pristine α-Al$_{2}$O$_{3}$(0001), surface O atom (bonded to 2 Al, and to W of the adsorbate; 0.3 Å above the adsorbate-free surface's top heavy atom) beside reacted WF6 (split into F4W (on Al and O) and 2 × F (on Al)), at a coverage of 0.73/nm² by r2SCAN on r2SCAN+rVV10 geometries (remark: other products may be lower; less sure, as electrons probably drifted into a level that the hole pulls down) -> O Bader charge (core-hole state, incl. hole charge) -0.81 e
amorphous InGaZnO$_{4}$ surface with OH at an areal density of 6.9 nm⁻², surface O atom (bonded to H and In, and to Al of the adsorbate; donating an H bond to O; 0.2 Å above the adsorbate-free surface's top heavy atom) beside reacted AlMe3 (split into C2H6Al (on O) and CH3 (on Ga)), at a coverage of 0.86/nm² by r2SCAN on r2SCAN+rVV10 geometries (remark: one small patch, and a learned potential made the glass; the surface is metastable, as it has a lower form; other products may be lower) -> Bader charge on O in the ground state -1.42 e, O Bader charge (core-hole state, incl. hole charge) -0.87 e
CH$_{3}$-capped (101) facet of SiO$_{2}$ in the α-cristobalite phase with 4.9 Si–CH$_{3}$ bonds per nm², surface O atom (bonded to 2 Si; 2.4 Å below the surface's top heavy atom; one of 8 alike) by r2SCAN on r2SCAN+rVV10 geometries -> Bader charge on O in the ground state -1.63 e, O Bader charge (core-hole state, incl. hole charge) -0.91 e
monoclinic ZrO2 in P21/c, interstitial H, charge -1, atom: O with 4 Zr at 2.10 to 2.32 Å, 2.2 Å from the defect by r2SCAN meta-GGA -> ground-state Bader charge of O -1.34 e, Bader charge difference Δq of O (defective minus pristine crystal) 0.02 e
hydroxylated monoclinic HfO$_{2}$($\bar{1}$11) surface (2.3 terminal OH/nm², 2.3 bridging OH/nm²), surface O atom (bonded to 2 Hf, and to Hf of the adsorbate; 0.7 Å below the adsorbate-free surface's top heavy atom) beside the adsorbed product of the step O-H* + O-HfBr3* → (O)2HfBr2* + HBr (earlier: HfBr4 binds at O-H and loses Br as HBr), at a coverage of 0.76/nm² by r2SCAN on r2SCAN+rVV10 geometries (remark: the product may have lower forms) -> Bader charge on O in the ground state -1.29 e, O Bader charge (core-hole state, incl. hole charge) -0.78 e
ordered Hf$_{0.5}$Zr$_{0.5}$O$_{2}$ in Pc, no. 7, oxygen divacancy (VO–VO), 0 charge state, polar o-phase, Hf and Zr ordered on alternate (001) planes, O site with O–Hf = 2.12–2.24 Å (×2) and O–Zr = 2.15–2.26 Å (×2) by r2SCAN meta-GGA (remark: the vacancy's electrons may be shared out unevenly) -> net Bader charge of one oxygen atom located 3.0 Å from the centre of the defect -1.34 e, net Bader charge of one hafnium atom located 3.1 Å from the centre of the defect 2.47 e, net Bader charge of one hafnium atom located 3.2 Å from the centre of the defect 2.41 e, net Bader charge of one zirconium atom located 3.4 Å from the centre of the defect 2.52 e, net Bader charge of one oxygen atom located 3.5 Å from the centre of the defect -1.33 e, O Bader charge (mean of 3 atoms, 3.9 Å from defect centre) -1.34 e
H–Si(111) (one Si–H bond per top-layer atom), O atom (in Cl2HMoO2; bonded to Mo, and to 2 Si of the surface) of reacted MoO2Cl2 (split into Cl2MoO (on H and Si) and O (on Si)), at a coverage of 0.87/nm² by r2SCAN on r2SCAN+rVV10 geometries (remark: other products may be lower) -> Bader charge on O in the ground state -1.61 e, O Bader charge (core-hole state, incl. hole charge) -1.00 e, adsorbate's uptake of Bader electrons in response to core ionisation (overstates the charge transfer) 0.24
gaseous 2,2,2-trifluoroethanol (CF3CH2OH), O atom (bonded to H and C), isolated molecule by r2SCAN on r2SCAN+rVV10 geometries -> Bader charge on O in the ground state -1.18 e, O Bader charge (core-hole state, incl. hole charge) -0.73 e
hydroxyl-terminated hexagonal La$_{2}$O$_{3}$(0001) with a surface OH density of 10.0 nm⁻², surface O atom (bonded to 3 La, and to Mo of the adsorbate; 0.7 Å below the adsorbate-free surface's top heavy atom) beside the adsorbed product of the step O-H* + MoO2Cl2 → O-MoO2Cl* + HCl, at a coverage of 0.83/nm² by r2SCAN on r2SCAN+rVV10 geometries (remark: one of several forms of this termination; the surface is metastable, as it has a lower form; the product may have lower forms; a little less sure, as it converged slowly) -> O Bader charge (core-hole state, incl. hole charge) -0.73 e
wurtzite ZnO in P63mc, Zr on Zn's site, charge +2, atom: O with 1 Zr at 1.99 Å and 3 Zn at 2.08 Å, 2.0 Å from the defect by r2SCAN meta-GGA -> ground-state Bader charge of O -1.29 e, Bader charge difference Δq of O (defective minus pristine crystal) -0.02 e
O-covered Ir(111) (0.25 ML, fcc sites, 2×2), surface O atom (bonded to 2 Ir, and to Si of the adsorbate; 0.5 Å above the adsorbate-free surface's top heavy atom) beside intact adsorbed SiH2, at a coverage of 0.98/nm² by r2SCAN on r2SCAN+rVV10 geometries (remark: at best metastable, as a reacted form is lower; a bond of the surface opens) -> Bader charge on O in the ground state -1.20 e, O Bader charge (core-hole state, incl. hole charge) -0.84 e
Mo(110)-(2×1)-O (θ = 1/2, 3-fold hollow sites), surface O atom (bonded to 2 Mo, and to Hf of the adsorbate; 0.5 Å above the adsorbate-free surface's top heavy atom) beside the adsorbed product of the step HfCl4 → HfCl3* + Cl*, at a coverage of 0.89/nm² by r2SCAN on r2SCAN+rVV10 geometries (remark: the product may have lower forms) -> Bader charge on O in the ground state -1.18 e, O Bader charge (core-hole state, incl. hole charge) -0.78 e
beta-Ga$_{2}$O$_{3}$ in C2/m, no. 12, tin–oxygen complex (Sn$_{\mathrm{Ga}}$–O$_{\mathrm{i}}$), -1 charge state, on the oxygen site coordinated by 3 Ga at 1.84 to 1.94 Å and the gallium site coordinated by 6 O at 1.94 to 2.07 Å by r2SCAN meta-GGA -> net Bader charge of one oxygen atom located 5.4 Å from the centre of the defect -1.30 e, net Bader charge of one oxygen atom located 6.1 Å from the centre of the defect -1.30 e
CuAl$_{2}$ in I4/mcm, no. 140, oxygen trapped by the copper vacancy, O at a site neighboring 4 Al by r2SCAN meta-GGA -> O Bader charge -1.84 e, O Bader volume 13.6 Å³
adsorbate-free Ru(0001), O atom (in C4CrO4; bonded to C, and to Ru of the surface; O-C 1.22 Å, O-surface Ru 2.19 Å) of reacted Cr(CO)6 (split into C4CrO4 (on Ru) and 2 × CO (on Ru)), at a coverage of 0.99/nm² by r2SCAN on r2SCAN+rVV10 geometries (remark: other products may be lower) -> Bader charge on O in the ground state -1.14 e, O Bader charge (core-hole state, incl. hole charge) -0.75 e, adsorbate's uptake of Bader electrons in response to core ionisation (overstates the charge transfer) 0.87
B1 MgO, boron on the magnesium site (BMg), charge -1, atom: O with 1 B at 1.36 Å and 5 Mg at 2.20 to 2.23 Å, 1.4 Å from the defect by r2SCAN meta-GGA -> ground-state Bader charge of O -1.78 e, Bader charge difference Δq of O (defective minus pristine crystal) -0.11 e